crystal	symmetry	system	theory	result
Ba$_2$Ru$_2$AsPF$_2$	Imma	-	DFT (r2SCAN)	longest distance from As to its first shell of neighbours 2.445 Å
Mo$_2$As$_3$	C2/m	+1% uniaxial strain along [001]	DFT (r2SCAN)	longest distance from As to its first shell of neighbours 2.607 Å; mean transverse strain -0.256 %
Ru$_2$As$_3$P	Pm	+1.2% biaxial strain in the (001) plane	hybrid DFT (HSE06)	longest distance from As to its first shell of neighbours 2.519 Å; strain normal to the (001) plane -0.429 %
B$_6$As$_5$Sb	Pm	-2% biaxial strain in the (100) plane	hybrid DFT (HSE06)	longest distance from As to its first shell of neighbours 2.110 Å; strain normal to the (100) plane 0.663 %
CuAg$_5$As$_2$S$_8$	C2	at 2 GPa	hybrid DFT (HSE06)	longest distance from As to its first shell of neighbours 2.201 Å; change in volume -3.318 %
In$_3$GaAs$_4$	Amm2	+3% biaxial strain in the (001) plane	DFT-PBEsol	longest distance from As to its first shell of neighbours 2.716 Å; strain normal to the (001) plane -2.812 %
Mg$_2$ZnAs$_2$	Ibam	-1.5% uniaxial strain along [001]	DFT (r2SCAN)	longest distance from As to its first shell of neighbours 3.006 Å; mean transverse strain 0.624 %
In3AsS3	Cm	-2.25% biaxial strain in the (010) plane	hybrid DFT (HSE06)	longest distance from As to its first shell of neighbours 2.601 Å; strain normal to the (010) plane 0.918 %
Ga$_5$Al$_3$As$_8$	Cm	at 2 GPa	DFT (r2SCAN)	longest distance from As to its first shell of neighbours 2.447 Å; change in volume -2.522 %
InGa$_4$P$_2$As$_3$	Imm2	-1% uniaxial strain along [010]	hybrid DFT (HSE06)	longest distance from As to its first shell of neighbours 2.600 Å; mean transverse strain 0.166 %
cherepanovite (rhodium monoarsenide)	-	-1.6% uniaxial strain along [001]	DFT (r2SCAN)	longest distance from As to its first shell of neighbours 2.600 Å; mean transverse strain 0.539 %
silver thioarsenate (Ag$_3$AsS$_4$)	Pmn2$_1$	at 2 GPa	hybrid DFT (HSE06)	longest distance from As to its first shell of neighbours 2.178 Å; change in volume -3.814 %
molybdenum diarsenide (MoAs$_2$)	Cmc2$_1$	at 3 GPa	DFT (r2SCAN)	longest distance from As to its first shell of neighbours 2.596 Å; change in volume -1.886 %
Al$_3$Sb$_2$As	Cmcm	-2.4% uniaxial strain along [001]	DFT (r2SCAN)	longest distance from As to its first shell of neighbours 2.758 Å; mean transverse strain 0.716 %
C$_4$H$_4$As$_8$	P2$_1$/c	at 6 GPa	r²SCAN+D3(BJ)	longest distance from As to its first shell of neighbours 2.721 Å; change in volume -19.41 %
Al$_4$PAsSb$_2$	Cm	+3% uniaxial strain along [001]	hybrid DFT (HSE06)	longest distance from As to its first shell of neighbours 2.495 Å; mean transverse strain -0.730 %
Li$_4$Sr$_4$As$_3$P	Pm	at 1 GPa	hybrid DFT (HSE06)	longest distance from As to its first shell of neighbours 3.218 Å; change in volume -2.311 %
In$_4$NP$_2$As	Pm	-2% biaxial strain in the (100) plane	DFT (r2SCAN)	longest distance from As to its first shell of neighbours 2.641 Å; strain normal to the (100) plane 1.165 %
CdAl$_4$As$_2$P$_2$S	Pm	+0.75% biaxial strain in the (001) plane	hybrid DFT (HSE06)	longest distance from As to its first shell of neighbours 2.575 Å; strain normal to the (001) plane -0.407 %
In$_3$GaAs$_2$Sb$_2$	Pmm2	+1% uniaxial strain along [010]	DFT (r2SCAN)	longest distance from As to its first shell of neighbours 2.680 Å; mean transverse strain -0.268 %
In$_3$Al$_2$As$_2$Sb$_3$	Cm	+2% biaxial strain in the (001) plane	hybrid DFT (HSE06)	longest distance from As to its first shell of neighbours 2.688 Å; strain normal to the (001) plane -1.655 %
Ga$_2$Al$_3$BAs$_6$	Cm	-1.2% biaxial strain in the (010) plane	DFT (r2SCAN)	longest distance from As to its first shell of neighbours 2.511 Å; strain normal to the (010) plane 0.700 %
In$_2$BSbAs$_2$	Imm2	-1% uniaxial strain along [100]	DFT (r2SCAN)	longest distance from As to its first shell of neighbours 2.599 Å; mean transverse strain 0.237 %
In$_4$PAsSb$_2$	Aem2	at 1 GPa	DFT (r2SCAN)	longest distance from As to its first shell of neighbours 2.649 Å; change in volume -1.835 %